DFT results

At the r2SCAN ΔSCF level, the Zr-Zn pair (ZrAl–ZnAl) in AlN (charge 0, atom: N with 2 Al at 1.86 Å, 1 Zr at 2.01 Å and 1 Zn at 2.06 Å, 2.0 Å from the defect) (remark: such values missed their lab check) shows a ΔE_B(N 1s) relative to the perfect crystal of -0.27 eV, a N 1s BE shift due to initial-state effects, relative to the perfect lattice of 0.10 eV and a screening contribution to the N 1s binding-energy shift with respect to the pristine crystal of -0.37 eV.
According to r2SCAN ΔSCF, the Sn-Al pair (SnGa–AlGa) in GaN (charge +1, atom: N with 1 Al at 1.91 Å, 2 Ga at 1.98 Å and 1 Sn at 2.05 Å, 1.9 Å from the defect) (remark: such values missed their lab check) has a ΔE_B(N 1s) relative to the perfect crystal of 0.68 eV, a N 1s BE shift due to initial-state effects, relative to the perfect lattice of 0.64 eV and a screening contribution to the N 1s binding-energy shift with respect to the pristine crystal of 0.04 eV.
At the PBEsol ΔSCF on HSE06 geometries level, an N atom (bonded to 3 Si at 1.71 to 1.78 Å; 3.2 Å from the defect's centre; 0.8 Å into the amorphous SiO2 from the interface) at an N vacancy with added Cl (charge 0; 1.9 Å into the amorphous SiO2 from the interface) in a stack of SiO2/Si3N4 (remark: atoms' shifts narrowly missed their lab check; one small model of the interface; atoms move off their sites; includes this model's interface dipole) shows a ΔE_B(N 1s) referenced to the average line position inside the a-Si3N4 layer without the defect of 1.51 eV, a N 1s ΔBE (initial-state part, ref. mean BE inside a-Si3N4 without the defect) of 1.28 eV and a N 1s CLS, screening part (ref. mean line inside defect-free a-Si3N4) of 0.23 eV.
According to RPBE ΔSCF on r2SCAN+rVV10 geometries, an N atom (bonded to 2 C and Zr) of intact adsorbed Zr(NEtMe)4 on pristine Ru(0001) (at a coverage of 0.63/nm²) (remark: not checked against measurements; the hole is probably overscreened in this small cell; a charge-transfer final state, so the main line may lie higher) has a core-level N 1s binding-energy shift (relative to N bonded to 2 C and Zr in gaseous Zr(NEtMe)4, after adding the adsorbate-free surface's work function) of 0.03 eV.
At the PBEsol ΔSCF on HSE06 geometries level, an N atom (bonded to 4 Ga at 1.86 to 2.01 Å; 3.2 Å from the defect's centre; 4.2 Å into the GaN from the interface at the Ga face (0001) of GaN) at an N vacancy (charge +3; 4.2 Å into the GaN from the interface at the Ga face (0001) of GaN) in a stack of pseudomorphic Al0.25Ga0.75N on GaN(0001) (remark: atoms' shifts narrowly missed their lab check; one small model of the interface; the alloy is an ordered stand-in) shows an E_B(N 1s, with defect) − E_B(N 1s, same atom without defect) of 1.13 eV, a N 1s initial-state shift referenced to the same atom without the defect of 1.26 eV and a contribution of final-state screening to the nitrogen 1s XPS shift compared with the same atom without the defect of -0.13 eV.
According to r2SCAN ΔSCF on r2SCAN+rVV10 geometries, an N atom (in C4H12HfN2; bonded to 2 C and Hf) of the adsorbed product of the step O-H* + O-Hf(NMe2)3* → (O)2Hf(NMe2)2* + HNMe2 (earlier: Hf(NMe2)4 binds at O-H and loses NMe2 as HNMe2) on HfO2 (amorphous, 6.7 surface OH per nm²) (at a coverage of 0.84/nm²) (remark: not checked against measurements; one small patch, and a learned potential made the glass; the product may have lower forms) has a N 1s ΔBE (ref.: N bound to 2 C and 1 Hf in gaseous Hf[N(CH3)2]4) of -0.91 eV, an initial-state contribution to the N 1s core-level shift relative to N bonded to 2 C and Hf in gas-phase Hf(NMe2)4 of -0.04 eV and a screening component of ΔE_B(N 1s) vs. N bound to 2 C and Hf in TDMAH vapor of -0.87 eV.
According to HSE06 ΔSCF on r2SCAN geometries, Mg on B's site next to N on B's site in h-BN [P63/mmc] (at the measured lattice, charge -1, atom: N with 2 B at 1.38 to 1.39 Å and 1 Mg at 1.91 Å, 1.6 Å from the defect) (remark: such values missed their lab check) has a ΔE_B(N 1s) relative to the perfect crystal of -3.28 eV.
According to HSE06 ΔSCF, an N atom (bonded to 2 Si at 1.73 to 1.76 Å and 1 Al at 1.95 Å; 0.0 Å from the defect's centre; 1.1 Å into the amorphous Si3N4 from the interface at the metal face (0001) of Al0.25Ga0.75N) at an N dangling bond (backed by two Si and one Al) (charge 0; spin moment 1 μB; 1.1 Å into the amorphous Si3N4 from the interface at the metal face (0001) of Al0.25Ga0.75N) in a stack of Al0.25Ga0.75N/Si3N4 heterostructure formed on the polar surfaces of Al0.25Ga0.75N (remark: atoms' shifts narrowly missed their lab check; one small model of the interface; the mean of any spin-split line; the carrier is trapped on other atoms nearby; includes this model's interface dipole) has an E_B(N 1s) − ⟨E_B⟩(N 1s inside defect-free Al0.25Ga0.75N) of -0.56 eV.
At the HSE06 ΔSCF on r2SCAN+rVV10 geometries level, an N atom (bonded to 2 C and Si) of intact adsorbed SiMe2(NMe2)2 on hydroxylated anatase TiO2(001), with 4.7 terminal OH per nm² (coverage 0.78 per nm²) (remark: not checked against measurements; the real surface's full reconstruction is left out; at best metastable, as a reacted form is lower) shows a change in N 1s binding energy from that of N bonded to one Si and 2 C in bis(dimethylamino)dimethylsilane vapour of 0.26 eV.
At the HSE06 ΔSCF on r2SCAN+rVV10 geometries level, an N atom (in C4H13N2OSn; bonded to 2 C and Sn, and to In of the surface) of the adsorbed product of the step O-Sn(NMe2)3* + H2O → O-Sn(NMe2)2(OH)* + HNMe2 (earlier: Sn(NMe2)4 binds at O-H and loses NMe2 as HNMe2) on (111) facet of In2O3 in the bixbyite structure, hydroxylated to 3.4 bridging OH per nm² (at a coverage of 0.56/nm²) (remark: not checked against measurements; the product may have lower forms) shows a nitrogen 1s binding energy minus that of nitrogen bonded to 2 carbon atoms and one tin atom in gaseous Sn(NMe2)4 of -0.80 eV.
At the r2SCAN ΔSCF on r2SCAN+rVV10 geometries level, an N atom (bonded to 3 Si, and to Ta of the surface) of intact adsorbed trisilylamine on bare, distorted (100) surface of cubic TaN (at a coverage of 0.65/nm²) (remark: not checked against measurements; the thin slab distorts; the surface is metastable, as it has a lower form; the slab is probably too thin, so it may be 0.4 eV off; at best metastable, as a reacted form is lower; a bond of the surface opens) shows an E_B(N 1s) + Φ(adsorbate-free surface) − E_B(N 1s of N bonded to 3 Si in gas-phase SiH3(NSi2H6)) of -2.07 eV, an initial-state N 1s binding energy shift (vs. N bound to 3 Si in gaseous SiH3(NSi2H6), work function of the adsorbate-free surface added) of 0.42 eV and a final-state (FS) term of the N 1s CLS (ref. N bound to 3 Si in SiH3(NSi2H6) gas, adsorbate-free surface WF added) of -2.49 eV.
At the r2SCAN ΔSCF on r2SCAN+rVV10 geometries level, an N atom (in C8H25N4Zr; bonded to H, 2 C and Zr) of reacted Zr(NMe2)4 (turned into C8H25N4Zr (with H from the slab, on O)) on Si0.5Ge0.5(100) passivated with OH on the Si end and H on the Ge end of every dimer, switching sides from one dimer to the next in the row (at a coverage of 0.82/nm²) (remark: not checked against measurements; one random arrangement of the alloy; other products may be lower) shows a binding-energy shift of the N 1s photoelectron peak relative to the N site bonded to 2 C and Zr in the gas-phase TDMAZ precursor of 1.47 eV, a N 1s core-level shift excluding final-state screening (vs. N coordinated to 2 C and one Zr in Zr(NMe2)4 gas) of 1.88 eV and a screening part of the nitrogen 1s chemical shift, ref. N bound to 2 C and Zr in gaseous TDMAZ of -0.41 eV.
According to PBEsol ΔSCF on r2SCAN geometries, the Ti-N pair (TiHf–NO) in HfZrO4 [Pc, monoclinic] (polar orthorhombic phase, Hf and Zr in alternate (001) planes, charge +1, on the O site with 2 Hf at 2.04 to 2.14 Å and 1 Zr at 2.17 Å, atom: N with 1 O at 1.51 Å, 1 Ti at 2.09 Å, 1 Hf at 2.18 Å and 1 Zr at 2.32 Å, part of the defect) (remark: such values missed their lab check) has a ΔE_B(N 1s) relative to N_O (q = -1) of 2.61 eV.
At the PBEsol ΔSCF on r2SCAN+rVV10 geometries level, an N atom (in C3H10NOSn; bonded to 2 C and Sn, and to Ga of the surface) of the adsorbed product of the step O-SnMe(NMe2)2* + H2O → O-SnMe(NMe2)(OH)* + HNMe2 (earlier: SnMe(NMe2)3 binds at O-H and loses NMe2 as HNMe2) on InGaZnO4 (amorphous, 6.9 surface OH per nm²) (at a coverage of 0.86/nm²) (remark: not checked against measurements; one small patch, and a learned potential made the glass; the surface is metastable, as it has a lower form; the product may have lower forms) shows a core-level N 1s binding-energy shift (relative to N bonded to 2 C and Sn in gaseous SnMe(NMe2)3) of 0.63 eV.
According to HSE06 ΔSCF on r2SCAN+rVV10 geometries, an N atom (bonded to 2 H and C, and to Al of the surface; donating an H bond to O) of intact adsorbed aniline on clean α-Al2O3(1-102) surface (at a coverage of 0.82/nm²) (remark: not checked against measurements) has a N 1s binding energy minus that of N bonded to 2 H and C in gas-phase aniline of 0.62 eV.
At the r2SCAN ΔSCF on r2SCAN+rVV10 geometries level, an N atom (in a molecule with no bond to the surface; bonded to C and Mo; one of 2 alike) of intact adsorbed Mo(NtBu)2(NMe2)2 on (101)-oriented α-cristobalite SiO2 with surface concentrations of 2.4 × 10¹⁴ OSi(CH3)3/cm² and 2.4 × 10¹⁴ OH/cm² (at a coverage of 0.61/nm²) (remark: not checked against measurements; one of several forms of this termination) shows a core-level N 1s binding-energy shift (relative to N bonded to C and Mo in gaseous Mo(NtBu)2(NMe2)2) of -0.76 eV, an initial-state part of the N 1s shift (relative to N bonded to C and Mo in gaseous Mo(NtBu)2(NMe2)2) of -0.16 eV and a final-state (screening) part of the N 1s shift (relative to N bonded to C and Mo in gaseous Mo(NtBu)2(NMe2)2) of -0.60 eV.
According to PBEsol ΔSCF on r2SCAN+rVV10 geometries, an N atom (in C2H6N; bonded to 2 C, and to Si of the surface) of reacted Hf(NMe2)4 (split into C6H17HfN3 (on N and Si), H (on N) and C2H6N (on Si)) on beta-Si3N4 (10-10) (clean surface) (at a coverage of 0.76/nm²) (remark: not checked against measurements; other products may be lower) has a N 1s ΔBE (ref.: N bound to 2 C and 1 Hf in gaseous Hf[N(CH3)2]4) of 1.65 eV.
At the PBEsol ΔSCF on r2SCAN+rVV10 geometries level, an N atom (bonded to 2 C and Zr; one of 2 alike) of intact adsorbed Zr(NEtMe)4 on bare Ir(111) (coverage 0.63 per nm²) (remark: not checked against measurements) shows a core-level N 1s binding-energy shift (relative to N bonded to 2 C and Zr in gaseous Zr(NEtMe)4, after adding the adsorbate-free surface's work function) of 0.33 eV.
According to r2SCAN ΔSCF on r2SCAN+rVV10 geometries, an N atom (bonded to 2 C and Zr) of intact adsorbed ZrCp(NMe2)3 on pristine Al(111) (at a coverage of 0.91/nm²) (remark: not checked against measurements; partly dissociated, with a bond stretched by over 18%; the hole is probably overscreened in this small cell; a charge-transfer final state, so the main line may lie higher) has a core-level N 1s binding-energy shift (relative to N bonded to 2 C and Zr in gaseous ZrCp(NMe2)3, a mean over 3 such atoms, after adding the adsorbate-free surface's work function) of -0.41 eV and a final-state (screening) part of the N 1s shift (relative to N bonded to 2 C and Zr in gaseous ZrCp(NMe2)3, a mean over 3 such atoms, after adding the adsorbate-free surface's work function) of -1.94 eV.
At the r2SCAN ΔSCF on HSE06 geometries level, an N atom (bonded to 3 Si at 1.69 to 1.75 Å; 4.0 Å from the defect's centre; 0.4 Å into the amorphous Si4O5N2 from the interface) at a regular Si-Si bond with added 2 H (charge 0; 1.0 Å into the Si from the interface) in a stack of Si4O5N2/Si(001) stack (remark: atoms' shifts narrowly missed their lab check; one small model of the interface; a bond of the stack has broken) shows a ΔE_B(N 1s) referenced to the average line position inside the a-Si4O5N2 layer without the defect of -0.89 eV.
According to r2SCAN ΔSCF on r2SCAN+rVV10 geometries, an N atom (bonded to 2 C and Si, and to Mg of the surface; one of 2 alike) of intact adsorbed SiMe2(NMe2)2 on bare MgO(100) (coverage 0.71 per nm²) (remark: not checked against measurements) has a change in N 1s binding energy from that of N bonded to one Si and 2 C in bis(dimethylamino)dimethylsilane vapour of 0.33 eV, a N 1s core-electron binding-energy shift excluding final-state effects, relative to N coordinated by 2 C and Si in gas-phase SiMe₂(NMe₂)₂ of 1.27 eV and a final-state (FS) component of the N 1s core-electron binding energy shift from N coordinated by 2 C and one Si in gas-phase bis(dimethylamino)dimethylsilane (BDMADMS) of -0.94 eV.
At the RPBE ΔSCF on r2SCAN+rVV10 geometries level, an N atom (in C6H14N; bonded to 2 C, and to Ti of the surface) of the adsorbed product of the step SiH3(NiPr2) → SiH3* + NiPr2* on bare, unpassivated (100) TiN (at a coverage of 0.86/nm²) (remark: not checked against measurements; the product may have lower forms) shows a N 1s CLS (reference: N bonded to 2 C and Si in SiH3(NiPr2) gas, WF of the adsorbate-free surface added) of -3.35 eV.
According to r2SCAN ΔSCF, an N atom (bonded to 4 Ta at 2.02 to 2.15 Å; 2.7 Å from the defect's centre; 0.4 Å into the electrode from the electrode's outer plane) at interstitial N (1.6 Å into the amorphous HfO2 from the electrode's outer plane) in a stack of amorphous HfO2 between TaN(001) electrodes with 4.8 more O per nm² (remark: atoms' shifts narrowly missed their lab check; one small model of the interface; the stack has a lower, rebuilt form; includes a wider rearrangement of the stack) has an E_B(N 1s, with defect) − E_B(N 1s, same atom without defect) of -1.05 eV.
At the PBEsol ΔSCF on r2SCAN geometries level, the N-N pair (NO–NO) in hexagonal GeO2 (charge 0, atom: N with 1 N at 1.50 Å and 2 Ge at 1.85 to 1.86 Å, part of the defect) (remark: such values missed their lab check) shows a ΔE_B(N 1s) relative to N_O (q = -1) of 3.50 eV.